Calculated properties

We ran r²SCAN on Rb<sub>2</sub>AgF<sub>6</sub> (space group I4/mmm, tetragonal) and found that its decomposition energy per F<sub>2</sub> released is 1.80 eV per molecule and its mass of F<sub>2</sub> liberated in step 1 per unit mass of starting material is 4.8 %.